| Formula | Space group | System | Method | Maximum change in position of a host atom [angstrom] |
|---|---|---|---|---|
| Sr₄GeS₅ | I4 | neutral V(S) (5-fold site), 40-atom cell | hybrid DFT (HSE06) | 0.150 |